First-principles data

Task: estimate the r2SCAN shifted to the HSE06 gap result for trigonal K2RhAgH6 [P-3m1].
Answer: direct optical absorption onset E_onset at 1 μm⁻¹ 3.50 eV, theoretical absorption onset relative to the band gap 0.33 eV, direct optical absorption onset E_onset at 10 μm⁻¹ 3.74 eV, direct absorption coefficient at 589 nm 0.00 per μm and limiting efficiency of a 0.5-micrometre-thick solar cell based on the direct absorption spectrum 1.7 %

Task: estimate the r2SCAN+U shifted to the HSE06 gap result for trigonal Rb3CeU2O9 [P3m1].
Answer: direct optical absorption onset E_onset at 1 μm⁻¹ 4.17 eV, theoretical absorption onset relative to the band gap 1.31 eV, direct optical absorption onset E_onset at 10 μm⁻¹ 4.23 eV, direct absorption coefficient at 589 nm 0.00 per μm and limiting efficiency of a 0.5-micrometre-thick solar cell based on the direct absorption spectrum 0.2 %

Q: What does r2SCAN+rVV10 shifted to the HSE06 gap give for Ca[B(OH)4]2·2H2O [P2/c]?
A: The direct optical absorption onset E_onset at 1 μm⁻¹ is 7.85 eV, the theoretical absorption onset relative to the band gap is 0.33 eV, the direct optical absorption onset E_onset at 10 μm⁻¹ is 8.66 eV, the direct absorption coefficient at 589 nm is 0.00 per μm and the limiting efficiency of a 0.5-micrometre-thick solar cell based on the direct absorption spectrum is 0.0 %.

Task: estimate the r2SCAN+rVV10 shifted to the HSE06 gap result for monoclinic C5H7NO5S [P21/c].
Answer: direct optical absorption onset E_onset at 1 μm⁻¹ 6.21 eV, theoretical absorption onset relative to the band gap 0.10 eV, direct optical absorption onset E_onset at 10 μm⁻¹ 6.84 eV, direct absorption coefficient at 589 nm 0.00 per μm and limiting efficiency of a 0.5-micrometre-thick solar cell based on the direct absorption spectrum 0.0 %

Q: What does r2SCAN+U+rVV10 shifted to the HSE06 gap give for hexagonal FrMnCl3 [P63/mmc]?
A: The direct optical absorption onset E_onset at 1 μm⁻¹ is 5.39 eV, the theoretical absorption onset relative to the band gap is 0.02 eV, the direct optical absorption onset E_onset at 10 μm⁻¹ is 5.49 eV, the direct absorption coefficient at 589 nm is 0.00 per μm and the limiting efficiency of a 0.5-micrometre-thick solar cell based on the direct absorption spectrum is 0.0 %.

Task: estimate the r2SCAN+rVV10 shifted to the HSE06 gap result for triclinic C15H14BrNO2 [P-1].
Answer: direct optical absorption onset E_onset at 1 μm⁻¹ 4.43 eV, theoretical absorption onset relative to the band gap 0.33 eV, direct optical absorption onset E_onset at 10 μm⁻¹ 4.54 eV, direct absorption coefficient at 589 nm 0.00 per μm and limiting efficiency of a 0.5-micrometre-thick solar cell based on the direct absorption spectrum 0.0 %

Q: What does r2SCAN+rVV10 shifted to the HSE06 gap give for tetragonal Sr2PbCl6 [P42/mnm]?
A: The direct optical absorption onset E_onset at 1 μm⁻¹ is 5.58 eV, the theoretical absorption onset relative to the band gap is 0.00 eV, the direct optical absorption onset E_onset at 10 μm⁻¹ is 5.59 eV, the direct absorption coefficient at 589 nm is 0.00 per μm and the limiting efficiency of a 0.5-micrometre-thick solar cell based on the direct absorption spectrum is 0.0 %.

Task: estimate the r2SCAN shifted to the HSE06 gap result for orthorhombic-I ZrO2 [Pbca].
Answer: direct optical absorption onset E_onset at 1 μm⁻¹ 5.25 eV, theoretical absorption onset relative to the band gap 0.08 eV, direct optical absorption onset E_onset at 10 μm⁻¹ 5.97 eV, direct absorption coefficient at 589 nm 0.00 per μm and limiting efficiency of a 0.5-micrometre-thick solar cell based on the direct absorption spectrum 0.0 %

Q: What does r2SCAN shifted to the HSE06 gap give for RaHfF6 [R-3m]?
A: The direct optical absorption onset E_onset at 1 μm⁻¹ is 9.56 eV, the theoretical absorption onset relative to the band gap is 0.38 eV, the direct optical absorption onset E_onset at 10 μm⁻¹ is 9.85 eV, the direct absorption coefficient at 589 nm is 0.00 per μm and the limiting efficiency of a 0.5-micrometre-thick solar cell based on the direct absorption spectrum is 0.0 %.

Q: What does r2SCAN shifted to the HSE06 gap give for Ruddlesden–Popper SrNd2Al2O7 (remark: 4f levels left out)?
A: The direct optical absorption onset E_onset at 1 μm⁻¹ is 6.11 eV, the theoretical absorption onset relative to the band gap is 1.38 eV, the direct optical absorption onset E_onset at 10 μm⁻¹ is 6.80 eV, the direct absorption coefficient at 589 nm is 0.00 per μm and the limiting efficiency of a 0.5-micrometre-thick solar cell based on the direct absorption spectrum is 0.0 %.

Task: estimate the r2SCAN shifted to the HSE06 gap result for monoclinic PbScO(AsO4) [C2/c].
Answer: direct optical absorption onset E_onset at 1 μm⁻¹ 4.85 eV, theoretical absorption onset relative to the band gap 0.27 eV, direct optical absorption onset E_onset at 10 μm⁻¹ 5.10 eV, direct absorption coefficient at 589 nm 0.00 per μm and limiting efficiency of a 0.5-micrometre-thick solar cell based on the direct absorption spectrum 0.0 %

Q: What does r2SCAN shifted to the HSE06 gap give for trigonal NaAgGeF6 [P-31c]?
A: The direct optical absorption onset E_onset at 1 μm⁻¹ is 5.16 eV, the theoretical absorption onset relative to the band gap is 0.58 eV, the direct optical absorption onset E_onset at 10 μm⁻¹ is 7.61 eV, the direct absorption coefficient at 589 nm is 0.00 per μm and the limiting efficiency of a 0.5-micrometre-thick solar cell based on the direct absorption spectrum is 0.0 %.

Task: estimate the r2SCAN shifted to the HSE06 gap result for monoclinic RbTa(AsO4)2 [C2/m].
Answer: direct optical absorption onset E_onset at 1 μm⁻¹ 5.02 eV, theoretical absorption onset relative to the band gap 0.23 eV, direct optical absorption onset E_onset at 10 μm⁻¹ 5.78 eV, direct absorption coefficient at 589 nm 0.00 per μm and limiting efficiency of a 0.5-micrometre-thick solar cell based on the direct absorption spectrum 0.0 %

Task: estimate the r2SCAN shifted to the HSE06 gap result for orthorhombic La2ScTaO7 [Imma].
Answer: direct optical absorption onset E_onset at 1 μm⁻¹ 5.25 eV, theoretical absorption onset relative to the band gap 0.18 eV, direct optical absorption onset E_onset at 10 μm⁻¹ 5.88 eV, direct absorption coefficient at 589 nm 0.00 per μm and limiting efficiency of a 0.5-micrometre-thick solar cell based on the direct absorption spectrum 0.0 %

Task: estimate the r2SCAN+rVV10 shifted to the HSE06 gap result for Pb3O2(TeO3) [Cmc21].
Answer: direct optical absorption onset E_onset at 1 μm⁻¹ 3.51 eV, theoretical absorption onset relative to the band gap 0.23 eV, direct optical absorption onset E_onset at 10 μm⁻¹ 3.92 eV, direct absorption coefficient at 589 nm 0.00 per μm and limiting efficiency of a 0.5-micrometre-thick solar cell based on the direct absorption spectrum 1.2 %

Task: estimate the r2SCAN shifted to the HSE06 gap result for monoclinic Bi3O4F [C2].
Answer: direct optical absorption onset E_onset at 1 μm⁻¹ 3.66 eV, theoretical absorption onset relative to the band gap 0.07 eV, direct optical absorption onset E_onset at 10 μm⁻¹ 4.43 eV, direct absorption coefficient at 589 nm 0.00 per μm and limiting efficiency of a 0.5-micrometre-thick solar cell based on the direct absorption spectrum 0.6 %

Task: estimate the r2SCAN+U shifted to the HSE06 gap result for K2FeMo2O8·2H2O [P-1].
Answer: direct optical absorption onset E_onset at 1 μm⁻¹ 3.06 eV, theoretical absorption onset relative to the band gap 0.04 eV, direct optical absorption onset E_onset at 10 μm⁻¹ 4.54 eV, direct absorption coefficient at 589 nm 0.00 per μm and limiting efficiency of a 0.5-micrometre-thick solar cell based on the direct absorption spectrum 2.7 %

Q: What does r2SCAN shifted to the HSE06 gap give for Pb2(BO3)F [P63/m]?
A: The direct optical absorption onset E_onset at 1 μm⁻¹ is 4.47 eV, the theoretical absorption onset relative to the band gap is 0.03 eV, the direct optical absorption onset E_onset at 10 μm⁻¹ is 4.77 eV, the direct absorption coefficient at 589 nm is 0.00 per μm and the limiting efficiency of a 0.5-micrometre-thick solar cell based on the direct absorption spectrum is 0.0 %.

Q: What does r2SCAN+rVV10 shifted to the HSE06 gap give for Zn2(O2)F4 [Cm]?
A: The direct optical absorption onset E_onset at 1 μm⁻¹ is 4.77 eV, the theoretical absorption onset relative to the band gap is 0.21 eV, the direct optical absorption onset E_onset at 10 μm⁻¹ is 5.13 eV, the direct absorption coefficient at 589 nm is 0.00 per μm and the limiting efficiency of a 0.5-micrometre-thick solar cell based on the direct absorption spectrum is 0.0 %.

Task: estimate the r2SCAN shifted to the HSE06 gap result for monoclinic K3AgF6 [P21/c].
Answer: direct optical absorption onset E_onset at 1 μm⁻¹ 4.07 eV, theoretical absorption onset relative to the band gap 1.11 eV, direct optical absorption onset E_onset at 10 μm⁻¹ 4.57 eV, direct absorption coefficient at 589 nm 0.00 per μm and limiting efficiency of a 0.5-micrometre-thick solar cell based on the direct absorption spectrum 0.0 %

Task: estimate the r2SCAN shifted to the HSE06 gap result for rhombohedral Na3Tl(NO3)4 [R32].
Answer: direct optical absorption onset E_onset at 1 μm⁻¹ 4.83 eV, theoretical absorption onset relative to the band gap 0.00 eV, direct optical absorption onset E_onset at 10 μm⁻¹ 4.93 eV, direct absorption coefficient at 589 nm 0.00 per μm and limiting efficiency of a 0.5-micrometre-thick solar cell based on the direct absorption spectrum 0.0 %

Q: What does r2SCAN+rVV10 shifted to the HSE06 gap give for triclinic C9H10Br2O [P-1]?
A: The direct optical absorption onset E_onset at 1 μm⁻¹ is 4.10 eV, the theoretical absorption onset relative to the band gap is 0.08 eV, the direct optical absorption onset E_onset at 10 μm⁻¹ is 4.31 eV, the direct absorption coefficient at 589 nm is 0.00 per μm and the limiting efficiency of a 0.5-micrometre-thick solar cell based on the direct absorption spectrum is 0.0 %.

Q: What does r2SCAN+rVV10 shifted to the HSE06 gap give for trigonal Li4AgBr5 [P3m1]?
A: The direct optical absorption onset E_onset at 1 μm⁻¹ is 3.76 eV, the theoretical absorption onset relative to the band gap is 0.30 eV, the direct optical absorption onset E_onset at 10 μm⁻¹ is 6.03 eV, the direct absorption coefficient at 589 nm is 0.00 per μm and the limiting efficiency of a 0.5-micrometre-thick solar cell based on the direct absorption spectrum is 0.6 %.

Task: estimate the r2SCAN+rVV10 shifted to the HSE06 gap result for monoclinic Rb2Cu2GeCl6 [C2/m].
Answer: direct optical absorption onset E_onset at 1 μm⁻¹ 3.09 eV, theoretical absorption onset relative to the band gap 0.22 eV, direct optical absorption onset E_onset at 10 μm⁻¹ 3.41 eV, direct absorption coefficient at 589 nm 0.00 per μm and limiting efficiency of a 0.5-micrometre-thick solar cell based on the direct absorption spectrum 3.3 %

Q: What does r2SCAN+rVV10 shifted to the HSE06 gap give for orthorhombic Sr2GeS4 [Pnma]?
A: The direct optical absorption onset E_onset at 1 μm⁻¹ is 3.57 eV, the theoretical absorption onset relative to the band gap is 0.26 eV, the direct optical absorption onset E_onset at 10 μm⁻¹ is 4.34 eV, the direct absorption coefficient at 589 nm is 0.00 per μm and the limiting efficiency of a 0.5-micrometre-thick solar cell based on the direct absorption spectrum is 1.0 %.

Task: estimate the r2SCAN shifted to the HSE06 gap result for Rb3VO(CO3)(O2)2 [Cm].
Answer: direct optical absorption onset E_onset at 1 μm⁻¹ 4.23 eV, theoretical absorption onset relative to the band gap 0.10 eV, direct optical absorption onset E_onset at 10 μm⁻¹ 4.51 eV, direct absorption coefficient at 589 nm 0.00 per μm and limiting efficiency of a 0.5-micrometre-thick solar cell based on the direct absorption spectrum 0.0 %

Q: What does r2SCAN shifted to the HSE06 gap give for tetragonal BaGd2PtO5 [P4/mbm]?
A: The direct optical absorption onset E_onset at 1 μm⁻¹ is 4.05 eV, the theoretical absorption onset relative to the band gap is 0.09 eV, the direct optical absorption onset E_onset at 10 μm⁻¹ is 4.37 eV, the direct absorption coefficient at 589 nm is 0.00 per μm and the limiting efficiency of a 0.5-micrometre-thick solar cell based on the direct absorption spectrum is 0.0 %.

Q: What does r2SCAN shifted to the HSE06 gap give for monoclinic Tl2Ag2CdF6 [C2/m]?
A: The direct optical absorption onset E_onset at 1 μm⁻¹ is 3.93 eV, the theoretical absorption onset relative to the band gap is 0.15 eV, the direct optical absorption onset E_onset at 10 μm⁻¹ is 4.33 eV, the direct absorption coefficient at 589 nm is 0.00 per μm and the limiting efficiency of a 0.5-micrometre-thick solar cell based on the direct absorption spectrum is 0.1 %.

Task: estimate the r2SCAN shifted to the HSE06 gap result for trigonal Rb3Sc(PO4)2 [P-3m1].
Answer: direct optical absorption onset E_onset at 1 μm⁻¹ 6.43 eV, theoretical absorption onset relative to the band gap 0.22 eV, direct optical absorption onset E_onset at 10 μm⁻¹ 6.68 eV, direct absorption coefficient at 589 nm 0.00 per μm and limiting efficiency of a 0.5-micrometre-thick solar cell based on the direct absorption spectrum 0.0 %

Q: What does r2SCAN shifted to the HSE06 gap give for monoclinic Ca2AmNbO6 [Pc]?
A: The direct optical absorption onset E_onset at 1 μm⁻¹ is 3.25 eV, the theoretical absorption onset relative to the band gap is 0.07 eV, the direct optical absorption onset E_onset at 10 μm⁻¹ is 3.39 eV, the direct absorption coefficient at 589 nm is 0.00 per μm and the limiting efficiency of a 0.5-micrometre-thick solar cell based on the direct absorption spectrum is 2.1 %.

Task: estimate the r2SCAN+rVV10 shifted to the HSE06 gap result for CsNaAgBr3 [P21/m].
Answer: direct optical absorption onset E_onset at 1 μm⁻¹ 3.77 eV, theoretical absorption onset relative to the band gap 0.03 eV, direct optical absorption onset E_onset at 10 μm⁻¹ 4.21 eV, direct absorption coefficient at 589 nm 0.00 per μm and limiting efficiency of a 0.5-micrometre-thick solar cell based on the direct absorption spectrum 0.4 %

Q: What does r2SCAN shifted to the HSE06 gap give for rhombohedral Cd3UO6 [R-3]?
A: The direct optical absorption onset E_onset at 1 μm⁻¹ is 3.79 eV, the theoretical absorption onset relative to the band gap is 0.15 eV, the direct optical absorption onset E_onset at 10 μm⁻¹ is 4.48 eV, the direct absorption coefficient at 589 nm is 0.00 per μm and the limiting efficiency of a 0.5-micrometre-thick solar cell based on the direct absorption spectrum is 0.4 %.